First-principles data

## complex of RuO(CH3)F3 with Al(CH3)2F formed when RuOF4 and Al(CH3)3 exchange ligands in the gas phase, spin-zero state
ωB97M-V//ωB97X-D3(BJ) results
remark: not checked against measurements
H − H(separated reactants) at 298 K: -344.1 kJ mol⁻¹

## pre-reaction complex of the gas-phase reaction Si(OCH3)3(CH2CH2CH3) + Si(O)(OSiH3)3 → Si(OCH3)3(CH2CHCH3) + Si(OH)(OSiH3)3, doublet; second reactant: a molecular model of a non-bridging oxygen, which is an Si-O radical; surface modeled: silica
PBE0-D3(BJ)//ωB97X-D3(BJ) results
remark: not checked against measurements
H − H(separated reactants) at 298 K: -41.9 kJ mol⁻¹